r²SCAN predicts that a Ga atom (neighbours O at 1.79, 1.84, 1.86 and 1.90 Å; nearest metal Ga at 3.00 Å; 4.54 Å from the defect) at an O vacancy holding one H (charge 0; as H on metal; the missing O was bonded to 2 Ga and 1 Zn; nearest metals Ga at 1.6 Å, Ga at 1.9 Å, Zn at 2.3 Å, Ga at 3.0 Å and Ga at 3.3 Å) in amorphous Ga-Zn-O with Ga:Zn = 5:1 (remark: not checked against measurements; a learned potential made the glass; this method's Ga and In couplings were 30 to 70% too small in two measured radicals; the isotropic part lacks core polarization; this form is never the stable one in HSE06) has an isotropic average Tr(A)/3 of the ⁶⁹Ga hyperfine tensor of 82.7 MHz, a smallest-magnitude principal component of the ⁶⁹Ga HFC tensor of 79.8 MHz, a principal value of A(⁶⁹Ga) with the second-largest magnitude of 80.0 MHz and a largest-magnitude principal component of the gallium-69 hyperfine interaction of 88.3 MHz.